First-principles data

| compound | symmetry | system | functional | remark | oxygen-17 quadrupole coupling constant (QCC) [MHz] | Voronoi atomic spin population ρ [electrons] |
|---|---|---|---|---|---|---|
| α-aluminium oxide | R-3c | ruthenium interstitial defect, charge +1, spin 1/2, about Ci symmetry, nucleus: O with 4 Al at 1.85 to 1.99 Å, 4.69 Å from the atom with the most spin, mean of 2 alike | r²SCAN on HSE06 geometries | - | 2.19 | 0.004 |
| cubic yttrium(III) oxide | Ia-3 | complex of yttrium-site calcium and oxygen-site nitrogen, charge +2, spin 1, on the Y site with 6 O at a mean 2.28 Å, about C1 symmetry, nucleus: O with 4 Y at 2.28 to 2.31 Å, 2.89 Å from the atom with the most spin | r²SCAN on HSE06 geometries | - | 1.04 | 0.029 |
| monoclinic ZrO2 | P21/c | Te on O's site, charge -1, spin 1/2, on the O site with 3 Zr at a mean 2.09 Å, about C1 symmetry, nucleus: O with 4 Zr at 2.14 to 2.28 Å, 2.25 Å from the atom with the most spin | r²SCAN on HSE06 geometries | - | -0.82 | 0.026 |
| monoclinic hafnium dioxide | P21/c | complex of hafnium-site strontium and a lithium interstitial defect, charge 0, spin 1/2, about C1 symmetry, nucleus: O with 1 O at 2.11 Å and 4 Hf at 2.17 to 2.70 Å, with the most spin | r²SCAN on HSE06 geometries | this charge is never the stable one | -7.82 | 0.517 |
| beta-gallia | C2/m | complex of gallium-site calcium and gallium-site zirconium, charge +1, spin 1/2, on the Ga site with 6 O at a mean 2.00 Å and the Ga site with 6 O at a mean 2.00 Å, about C1 symmetry, nucleus: O with 2 Ga at 1.91 to 2.07 Å and 1 Ca at 2.29 Å, with the most spin | r²SCAN on HSE06 geometries | - | -11.3 | 0.707 |
| alpha-quartz GeO2 | P3121 | Mg on Ge's site, charge +1, spin 3/2, about C2 symmetry, nucleus: O with 1 Ge at 1.75 Å and 1 Mg at 1.90 Å, 3.06 Å from the atom with the most spin, mean of 2 alike | r²SCAN on HSE06 geometries | a lower, rearranged state exists; the ground state is unsure | 7.35 | 0.485 |